Crystal & Case & Method & Remark & Result \\
\hline
α-cristobalite SiO$_2$(101) surface with 4.9 single silanol groups/nm² & reaction O-Zr(NMe2)3* + N2H4 → O-Zr(NMe2)2(NHNH2)* + HNMe2 (co-reactant's ligand exchange; following O-H* + Zr(NMe2)4 → O-Zr(NMe2)3* + HNMe2; the grafted Zr is bonded to one O and one OH of the surface), 1.63 nm² surface cell & HSE06-D3(BJ)//r²SCAN+rVV10 & the starting surface has a lower form & computed thin-slab band gap including surface states before the reaction 4.57 eV; top of the slab's occupied states referenced to vacuum before the step -5.62 eV; lowest unoccupied eigenvalue of the slab prior to the step (E$_{vac}$ = 0) -1.05 eV; computed thin-slab E$_g$ at the TS including surface states 4.23 eV \\
hydrogen-passivated Si(100)-2×1 surface with one hydrogen atom on each dimer atom & etch step H2O2(g) → H2O (near the surface, with no covalent bond to it) + O (on the site's neighbour Si and a further Si), with the surface's Si-Si parted (the first reaction of H2O2 near the Si-Si back bond of (*Si)2(*SiH)SiH; biaxially strained by +2%), 1.23 nm² supercell & HSE06-D3(BJ)//r²SCAN+rVV10 & its k-points omit Γ, so the gap may be too wide & computed band gap of the thin slab before the reaction step, including surface states 2.08 eV; highest occupied orbital energy of the initial slab on the absolute vacuum scale -5.67 eV; vacuum-referenced lowest unoccupied eigenvalue of the slab prior to the step -3.59 eV; computed E$_g$ of the thin slab at the TS, surface states included 1.69 eV; computed E$_{gap}$ (thin slab, incl. surface states, products adsorbed) 2.20 eV \\
bare β-Si$_3$N$_4$(10$\bar{1}$0) slab & etch step COF2(g) → COF (on 1 N) + F (on 1 Si) (COF2 breaking its C-F bond), 1.32 nm² supercell & HSE06-D3(BJ)//r²SCAN+rVV10 & - & computed band gap of the thin slab before the reaction step, including surface states 2.73 eV; highest occupied orbital energy of the initial slab on the absolute vacuum scale -5.69 eV; vacuum-referenced lowest unoccupied eigenvalue of the slab prior to the step -2.96 eV; computed E$_g$ of the thin slab at the TS, surface states included 2.32 eV; computed E$_{gap}$ (thin slab, incl. surface states, products adsorbed) 2.82 eV \\